Computed values

Task: estimate the DFT-r2SCAN result for CaPtZn (space group Cmcm).
Answer: average Bader volume per Ca atom 13.9 Å³, average Bader volume per Pt atom 28.8 Å³ and average Bader volume per Zn atom 16.6 Å³